First-principles data

Formula; System; Theory; Remark; Surface work function prior to functionalisation [eV]
Al(111) (clean surface); ordered monolayer of the alkyne C14H26 (R-C≡CH → RCC* + ½ H2, R = dodecyl), molecules packed at 3.63 per nm², 1 to a cell; rev-vdW-DF2; not checked against measurements; 4.27
Ir(111) (clean surface); ordered monolayer of the phosphonic acid C12H27O3P (R-PO(OH)2 → RPO3* + H2, R = dodecyl), molecules packed at 4.49 per nm², 2 to a cell; r2SCAN+rVV10 on rev-vdW-DF2 geometries; not checked against measurements; 5.64
pristine (100) face of TiN; ordered monolayer of the alcohol C10H5F17O (R-OH → RO* + ½ H2, R = 1H,1H,2H,2H-perfluorodecyl), molecules packed at 3.74 per nm², 2 to a cell; optB88-vdW on rev-vdW-DF2 geometries; "not checked against measurements; noisy by about 0.05 eV"; 3.19